r2SCAN predicts that cubic aluminum nitride (F-43m) has an average Bader volume of Al of 3.8 Å³ and an average Bader volume of N of 17.1 Å³.
r²SCAN+rVV10 gives Rb3CePr2Se6 (C2/m) an average Bader volume of Rb of 28.8 Å³, an average Bader volume of Ce of 21.6 Å³, an average Bader volume of Pr of 21.1 Å³ and an average Bader volume of Se of 40.6 Å³.
r²SCAN+rVV10 predicts that Cs2LiScBr6 (R-3m) has an average Bader volume of Cs of 37.6 Å³, an average Bader volume of Li of 3.8 Å³, an average Bader volume of Sc of 10.2 Å³ and an average Bader volume of Br of 37.5 Å³.
r²SCAN+U gives La2Co2O7 (I-4) an average Bader volume of La of 17.5 Å³, an average Bader volume of Co of 7.8 Å³ and an average Bader volume of O of 12.9 Å³.
r2SCAN predicts that HfZrAs2S2 (Imm2) has an average Bader volume of Hf of 12.8 Å³, an average Bader volume of Zr of 13.0 Å³, an average Bader volume of As of 22.6 Å³ and an average Bader volume of S of 22.0 Å³.
r2SCAN predicts that TiNi6Sn (P4/mmm) has an average Bader volume of Ti of 8.9 Å³, an average Bader volume of Ni of 12.0 Å³ and an average Bader volume of Sn of 14.7 Å³.
r2SCAN gives SrRu2Sb2 (I4/mmm) an average Bader volume of Sr of 19.3 Å³, an average Bader volume of Ru of 21.4 Å³ and an average Bader volume of Sb of 25.7 Å³.
r²SCAN+U predicts that CaCu3Ga2Nb2O12 (Pn-3) has an average Bader volume of Ca of 11.1 Å³, an average Bader volume of Cu of 9.7 Å³, an average Bader volume of Ga of 6.8 Å³, an average Bader volume of Nb of 8.7 Å³ and an average Bader volume of O of 11.4 Å³.
r2SCAN predicts that LiLaSbH (P4/nmm) has an average Bader volume of Li of 3.8 Å³, an average Bader volume of La of 22.6 Å³, an average Bader volume of Sb of 45.8 Å³ and an average Bader volume of H of 8.4 Å³.
r2SCAN gives SrSnSi (C2/m) an average Bader volume of Sr of 21.0 Å³, an average Bader volume of Sn of 35.7 Å³ and an average Bader volume of Si of 28.5 Å³.
r2SCAN predicts that Sc2NiZnC (P4/mmm) has an average Bader volume of Sc of 11.1 Å³, an average Bader volume of Ni of 16.1 Å³, an average Bader volume of Zn of 24.4 Å³ and an average Bader volume of C of 12.9 Å³.
r2SCAN gives CaNiCN (P4/nmm) an average Bader volume of Ca of 11.2 Å³, an average Bader volume of Ni of 10.9 Å³, an average Bader volume of C of 8.1 Å³ and an average Bader volume of N of 13.8 Å³.
r2SCAN predicts that Ba2Fe4AsP3 (Amm2) has an average Bader volume of Ba of 25.8 Å³, an average Bader volume of Fe of 12.5 Å³, an average Bader volume of As of 25.6 Å³ and an average Bader volume of P of 23.9 Å³.
r²SCAN+rVV10 gives KLiSn2Cl6 (P1) an average Bader volume of K of 21.4 Å³, an average Bader volume of Li of 3.8 Å³, an average Bader volume of Sn of 27.7 Å³ and an average Bader volume of Cl of 33.6 Å³.
r2SCAN predicts that CrCoAl5 (P4/mmm) has an average Bader volume of Cr of 14.4 Å³, an average Bader volume of Co of 29.0 Å³ and an average Bader volume of Al of 12.1 Å³.
r²SCAN+U gives Na5Ca2Fe3(PO4)6 (P1) an average Bader volume of Na of 8.7 Å³, an average Bader volume of Ca of 11.4 Å³, an average Bader volume of Fe of 7.8 Å³, an average Bader volume of P of 2.8 Å³ and an average Bader volume of O of 14.7 Å³.
r2SCAN gives Ni2IrSb (P4/mmm) an average Bader volume of Ni of 10.8 Å³, an average Bader volume of Ir of 17.6 Å³ and an average Bader volume of Sb of 15.3 Å³.
r²SCAN+rVV10 gives C16H6N4O4 (P21) an average Bader volume of C of 9.6 Å³, an average Bader volume of H of 5.3 Å³, an average Bader volume of O of 16.2 Å³ and an average Bader volume of N of 14.3 Å³.
r²SCAN+U gives terbium iron borate (TbFe3(BO3)4) (R32) an average Bader volume of Tb of 14.2 Å³, an average Bader volume of Fe of 7.6 Å³, an average Bader volume of B of 1.5 Å³ and an average Bader volume of O of 13.1 Å³.
r2SCAN gives trinickel tetraselenide (Ni3Se4) (P-1) an average Bader volume of Ni of 11.2 Å³ and an average Bader volume of Se of 22.2 Å³.
r2SCAN predicts that SrZnAl (C2/m) has an average Bader volume of Sr of 20.4 Å³, an average Bader volume of Zn of 27.3 Å³ and an average Bader volume of Al of 25.5 Å³.
r2SCAN gives Kurrol's salt (sodium metaphosphate) (P21/c) an average Bader volume of Na of 9.0 Å³, an average Bader volume of P of 2.9 Å³ and an average Bader volume of O of 17.4 Å³.
r2SCAN predicts that HfZrCSb (P-6m2) has an average Bader volume of Hf of 13.4 Å³, an average Bader volume of Zr of 13.9 Å³, an average Bader volume of C of 15.2 Å³ and an average Bader volume of Sb of 28.3 Å³.
r²SCAN+rVV10 gives Ba2SrTe2 (P4/mbm) an average Bader volume of Ba of 31.4 Å³, an average Bader volume of Sr of 37.4 Å³ and an average Bader volume of Te of 49.5 Å³.